{"formula": "silicon carbide", "sg": "P6_3/mmc, no. 194", "xc": "DFT (PBE)", "remark": "doubtful: it includes the strain energy of another functional's geometry", "energy per atom referenced to the P3m1 structure [meV atom⁻¹]": 779.3}
{"formula": "2H-zinc sulfide", "xc": "DFT (PBE)", "energy per atom referenced to the P3m1 structure [meV atom⁻¹]": 2.45}